Computed values

PET-OMat-S (machine-learned potential) predicts that Ga13N2 (space group R-3m) has a V/N of 20.5 Å3/atom. GGA-PBEsol predicts that Ag4SnSb (space group P4/mmm) has a V/N of 19.5 Å3/atom.